{"formula": "Hf0.25Zr0.75O2:Ti (Pca2₁, Ti on 6.25% of cation sites)", "case": "cell and ions relaxed to zero stress, single Zr23Hf7Ti2O64 SQS cell, single-domain state, 1 along the long axis, 3 along P measured from the fluorite phase", "xc": "r2SCAN meta-GGA", "remark": "not checked against measurements", "elastic stiffness constant C44 [GPa]": 83, "elastic stiffness constant C55 [GPa]": 70, "elastic stiffness constant C66 [GPa]": 116}
{"formula": "barium-doped HfO2 in the polar Pca2_1 phase, Ba on 6.25% of cation sites with compensating V_O on 3.12% of O sites", "case": "biaxially strained (0%) (111) film, one Hf30Ba2O62 special quasi-random supercell, monodomain state, direction 1 the long axis and direction 3 the polar axis, with P measured from fluorite", "xc": "r2SCAN meta-GGA", "remark": "not checked against measurements", "elastic stiffness constant C44 [GPa]": 90, "elastic stiffness constant C55 [GPa]": 76, "elastic stiffness constant C66 [GPa]": 106}